tetragonal Zr2Nb2Ru (space group I4/mmm) / DFT-r2SCAN / incompressibility 154 GPa
monoclinic C13H9BrF5N (space group Pc) / r²SCAN+rVV10 / average electron effective mass 3.30 m0
triclinic Tl2LaMnBr8 (space group P-1) / r²SCAN+U+rVV10 / on-site magnetic moment m_Mn 4.02 μ_B
triclinic BiCrGeO5 (space group P-1) / DFT-HSE06 / computed band gap Eg 3.28 eV
rhombohedral Sc2ZrZn9 (space group R-3m) / DFT-r2SCAN / magnitude of the Zr quadrupole coupling constant 4.26 MHz / highest-frequency Zr NQR line 1.21 MHz
tetragonal Sr2Cu4BiSb3 (space group P-4m2) / DFT-r2SCAN / density of states at the Fermi energy 0.30 per eV per atom
LaIn3Se6 (space group P21/m) / r²SCAN+rVV10 / La 5d orbital occupancy per atom 1.8 / La 4f orbital occupancy per atom 0.2 / barycentre of the filled part of the La 4f band referenced to the valence band edge Ev -1.48 eV / In 5s orbital occupancy per atom 1.0 / barycentre of the filled part of the In 5s band referenced to the valence band edge Ev -5.86 eV / In 5p orbital occupancy per atom 1.6
Ca3RuN3 (space group P63/m) / DFT-r2SCAN / mean atoms-in-molecules (AIM) charge on Ca 1.43 e / mean atoms-in-molecules (AIM) charge on Ru 0.48 e / mean atoms-in-molecules (AIM) charge on N -1.59 e
orthorhombic Sc6Ni2Au (space group Immm) / DFT-r2SCAN / Sc 3d orbital occupancy per atom 1.9 / occupied Sc 3d band centre relative to EF -1.40 eV / Ni 3d orbital occupancy per atom 8.9 / occupied Ni 3d band centre relative to EF -2.28 eV / Au 5d orbital occupancy per atom 9.5 / occupied Au 5d band centre relative to EF -5.13 eV
rhombohedral Ca3Ni6PdB2 (space group R-3m) / DFT-r2SCAN / orbital-resolved DOS at EF for Ca 3d (eV⁻¹ per Ca atom) 0.13 / orbital-resolved DOS at EF for Ni 3d (eV⁻¹ per Ni atom) 0.16 / orbital-resolved DOS at EF for Pd 4d (eV⁻¹ per Pd atom) 0.089 / orbital-resolved DOS at EF for B 2p (eV⁻¹ per B atom) 0.18
tetragonal ZrRhPtGa (space group I-4m2) / DFT-r2SCAN / free-carrier plasma frequency 2.45 eV / rms Fermi velocity ⟨v_F²⟩^(1/2) 5.42 ×10⁵ m/s / bulk resistivity × electron mean free path 47.1 ×10⁻¹⁶ Ω m² / smallest principal plasma frequency 1.87 eV / maximum Drude plasma frequency 3.31 eV / ρλ product along the best axis 28.4 ×10⁻¹⁶ Ω m²
trigonal Ti6Bi2N (space group P-3m1) / DFT-r2SCAN / N 2p orbital occupancy per atom 4.1 / occupied N 2p band centre relative to EF -5.44 eV
orthorhombic MgSnP14 (space group Pnma) / r²SCAN with spin–orbit coupling / r2SCAN band gap with spin-orbit coupling 1.58 eV
orthorhombic Na2CuF5 (space group Imm2) / DFT-r2SCAN / Cu 3d orbital occupancy per atom 8.7 / barycentre of the filled part of the Cu 3d band referenced to the valence band edge Ev -3.52 eV / F 2p orbital occupancy per atom 5.7 / barycentre of the filled part of the F 2p band referenced to the valence band edge Ev -2.17 eV
tetragonal AcTaS4 (space group I4_1/amd) / r²SCAN+rVV10 / enthalpy of formation -1.66 eV atom⁻¹
SrPdPtAl2 (space group P4/nmm) / DFT-r2SCAN / magnitude of the Pd quadrupole coupling constant 158 MHz / highest-frequency Pd NQR line 47.4 MHz